First-principles data

At the r2SCAN+rVV10 with HSE06 band edges level, CdP₂(100) [Pna2₁] with a Cu(100) [Fm3̄m] overlayer (remark: this method failed a lab check: a barrier's change between two metals on one substrate) shows a φBn of 0.993 eV and a φBp of 1.12 eV. Experiment gives Cu on CdP2 a Schottky barrier for electrons of 0.85 eV (single crystal, 2e+17 carriers per cm³, n-type, electrochemically deposited metal, cleaved surface, capacitance-voltage).
At the r2SCAN+rVV10 with HSE06 band edges level, ZnO(101̄0) [P6₃mc] with a NbAs₂(001) [C2/m] overlayer (remark: this method failed a lab check: a barrier's change between two metals on one substrate) shows a φBn of -0.102 eV and a φBp of 2.62 eV.
According to r2SCAN+rVV10 with HSE06 band edges, CaGa₄O₇(110) [C2/c] with a ZrGe₂(001) [Cmcm] overlayer (remark: this method failed a lab check: a barrier's change between two metals on one substrate) has a φBn of 0.764 eV and a φBp of 3.72 eV.
At the r2SCAN+rVV10 with HSE06 band edges level, Ba₂CaWO₆(101) [I4/m] with a LaB₆(111) [Pm3̄m] overlayer (remark: this method failed a lab check: a barrier's change between two metals on one substrate) shows a φBn of 0.548 eV and a φBp of 3.70 eV.